{"compound": "cubic SbIO6", "space_group": "Pn-3", "method": "HSE06", "calculated band gap [eV]": 2.75}
{"compound": "rhombohedral NbSeBr", "space_group": "R3m", "method": "r²SCAN+D4", "calculated band gap [eV]": 0.51}
{"compound": "tetragonal Zn2SiO4", "space_group": "I-42m", "lab value": "Zn2SiO4 (willemite, R-3): band gap = 5.4 eV", "method": "HSE06", "calculated band gap [eV]": 4.57}
{"compound": "orthorhombic CdAtIO6", "space_group": "P212121", "method": "r²SCAN+D4", "calculated band gap [eV]": 3.45}